DFT results

PtNiGeSi (P21/m), (010) surface, 3.5 Å film | MACE-MPA-0 (machine-learned potential) | surface energy 1.0 J/m2
Co$_3$Fe(111) surface (Pm$\bar{3}$m), 6.0 Å thin film | DFT-PBEsol | magnetic moment 1.9 Bohr magnetons per atom
W$_2$MoN$_3$(10$\bar{1}$0) surface (P$\bar{6}$2m), 8.6 Å thin film | DFT-r2SCAN (remark: doubtful: it includes the strain energy of another functional's geometry) | surface energy 2.1 J/m2
Sn$_3$S$_2$Te$_4$, two-dimensional crystal | PBE+D3 (remark: doubtful: it includes the strain energy of another functional's geometry) | ΔH$_f$ -0.1 eV/atom
Be2Zn3S2Te3 (Cm) | DFT-PBE | volume per atom 23 Å³ per atom
MgO (F-43m), (110) surface, 6.5 Å film | DFT-r2SCAN | electron affinity (EA) 2.3 eV; vs measured: MgO (Fm-3m): electron affinity = 0.85 eV
Zr$_4$S$_6$TeSe, two-dimensional crystal | GFN1-xTB (tight binding) (remark: doubtful) | effective mass of electrons 1.33 m₀
Hf4CN3 (Cmmm), Zr substituting for Hf (next to 2 C and 4 N), 6.25% Zr | DFT-r2SCAN | cell parameter a 6.434 angstrom | lattice parameter b 9.094 angstrom | lattice parameter c 3.217 angstrom | ⟨d$_{NN}$⟩ (dopant site, 6-fold coordination) 2.304 angstrom | volume change per atom 0.343 %